| Formula | Space group | Functional | Remark | Density of states within about 0.2 eV of the Fermi level [states/eV per atom] |
|---|---|---|---|---|
| monoclinic AlAu | No. 11 | revPBE+D3(BJ) | doubtful: it relaxed to a cell whose proportions differ from the given one's by over 8% | 0.203 |